Q: What does HISS give for interstitial O in amorphous In-Ga-Zn-O with an In:Ga:Zn atomic ratio of 3:2:1 (at a site where it rests at charge 0 as a peroxide ion, with O bonded to Ga at 1.91 Å, In at 2.16 Å, and O bonded to Zn at 1.98 Å, Ga at 2.01 Å, Fermi level at the conduction band minimum, against ½O2) (remark: a learned potential made the glass; not checked against measurements, and a related check on crystals missed; one site in one model)?
A: The formation energy (charge 0) is 0.63 eV and the formation energy (charge -2) is -1.92 eV.

Task: estimate the HSE06 (relaxed in HSE06) result for Cl on O's site in amorphous In-Ga-Zn oxide (In:Ga:Zn = 1:3:6) (at an O site originally bonded to In at 2.12 Å, Zn at 2.15 Å, In at 2.29 Å, In at 2.41 Å, Fermi level at the conduction band minimum, against ½Cl2 and ½O2) (remark: a learned potential made the glass; not checked against measurements; one site in one model).
Answer: formation energy (charge -1) 0.40 eV

Task: estimate the RPBE//rev-vdW-DF2 result for CH3O(ads) on CoSi2(111) with Si termination (remark: the same calculation in rev-vdW-DF2 missed its lab check).
Answer: formation energy (against CH4(g), H2O(g) and H2(g)) 0.92 eV

Q: What does DD-PBE0 give for F interstitial in an amorphous Ga-Zn mixed oxide (Ga:Zn = 1:5 by moles of metal) (site occupied as fluoride at defect charge -1, Zn cations 1.95, 2.02 and 2.21 Å from F, electron chemical potential at the CBM, ½F2 reference state) (remark: a learned potential made the glass; not checked against measurements; one site in one model)?
A: The formation energy (charge -1) is -4.40 eV.

Q: What does r²SCAN give for low-density amorphous InGaZnO4 (5.24 g/cm³) with one O atom replaced by F (O site with bonds to Ga (1.80, 1.87 Å) and Zn (1.95 Å) before defect formation, ε_F at the CBM, μ = ½E(F2) and ½E(O2)) (remark: a learned potential made the glass; not checked against measurements; one site in one model; the ion has left its site, so it's more like an interstitial near a neutral vacancy)?
A: The formation energy (charge -1) is 0.34 eV.

Task: estimate the rev-vdW-DF2 result for CCHCCHO adsorbed on the Mo (321) facet (remark: this method missed its lab check).
Answer: formation energy (against CH4(g), H2O(g) and H2(g)) 2.57 eV

Q: What does optB88-vdW//rev-vdW-DF2 give for Ru(cyclo[C(CH(CH3)2)CHCHC(CH2)CHCH]) adsorbed on Ru(0001) (remark: the same calculation in rev-vdW-DF2 missed its lab check)?
A: The formation energy (against Ru(s), CH4(g) and H2(g)) is 7.71 eV.

Task: estimate the RPBE//rev-vdW-DF2 result for SiHI* on TiSi2(131) (C54 phase, Si/Ti termination, cell with a < b < c) (remark: the same calculation in rev-vdW-DF2 missed its lab check).
Answer: formation energy (against SiH4(g), HI(g) and H2(g)) -1.81 eV

Q: What does rev-vdW-DF2 give for Rh(acac) adsorbed on Rh(111) precovered with 2.5 I per nm² (1.57 nm² cell, acac: acetylacetonate) (remark: this method missed its lab check on clean surfaces)?
A: The formation energy (against Rh(s), CH4(g), H2O(g) and H2(g)) is 5.34 eV.

Q: What does r²SCAN give for interstitial O in amorphous In-Ga-Zn-O with an In:Ga:Zn atomic ratio of 1:4:1 (at a site where it rests at charge 0 as a peroxide ion, with O bonded to Zn at 1.96 Å, Ga at 2.08 Å, and O bonded to Ga at 1.88 Å, Zn at 2.08 Å, Fermi level at the conduction band minimum, against ½O2) (remark: a learned potential made the glass; not checked against measurements, and a related check on crystals missed; a single hole may be bound too weakly; one site in one model)?
A: The formation energy (charge -1) is 0.00 eV.

Task: estimate the optB88-vdW//rev-vdW-DF2 result for adsorbed Al(C2H5)Br on Al/Sc-terminated Al3Sc(111) (remark: the same calculation in rev-vdW-DF2 missed its lab check).
Answer: formation energy (against Al(s), HBr(g), CH4(g) and H2(g)) -1.24 eV

Q: What does HISS give for F_O in amorphous In-Zn oxide (In:Zn = 1:5) (O site with original O–Zn bond lengths of 1.94, 1.94, 2.03 and 2.14 Å, E_F at the CBM, referenced to ½F2 and ½O2) (remark: a learned potential made the glass; not checked against measurements; one site in one model)?
A: The formation energy (charge +1) is -1.34 eV and the formation energy (charge -1) is -0.47 eV.

Task: estimate the r²SCAN+rVV10//rev-vdW-DF2 result for CCHCO adsorbed on the Ni (111) facet (remark: the same calculation in rev-vdW-DF2 missed its lab check).
Answer: formation energy (against CH4(g), H2O(g) and H2(g)) 4.71 eV

Q: What does HISS give for V_O near the a-Al2O3/a-InGaZn4O7 interface (depth 2.2 Å in a-InGaZn4O7 from interface 1, site with 4 Zn bonds, Fermi level at the a-InGaZn4O7 valence-band maximum, referenced to O2 molecules) (remark: one site in one model; not checked against measurements)?
A: The formation energy (charge +1) is 2.19 eV and the formation energy (charge 0) is 4.44 eV.

Task: estimate the r²SCAN+rVV10//rev-vdW-DF2 result for TiH(CH3)Cl2 adsorbed on Al-terminated γ-TiAl(110) (remark: the same calculation in rev-vdW-DF2 missed its lab check; the slab's lower magnetic state isn't used).
Answer: formation energy (against Ti(s), CH4(g), HCl(g) and H2(g)) -4.40 eV

Q: What does DD-PBE0 give for nitrogen incorporated in place of oxygen in an amorphous oxide of In, Ga and Zn in the atomic ratio 2:3:1 (O site originally coordinated by two Ga (1.94, 2.06 Å) and two In (2.23, 2.37 Å), Fermi level at the CBM, relative to ½N2 and ½O2) (remark: a learned potential made the glass; not checked against measurements, and a related check on crystals missed; one site in one model)?
A: The formation energy (charge +1) is 5.46 eV and the formation energy (charge -1) is 3.08 eV.